Computed values

* zinc-blende AlSb: HSE06 computed minimum direct band gap 2.24 eV; vs measured: smallest direct gap 2.3 eV (zincblende, 0 K, at zone centre)
* CdGa2P4Sn (space group No. 121): r²SCAN+rVV10 shear modulus 42 GPa, tensile modulus 106 GPa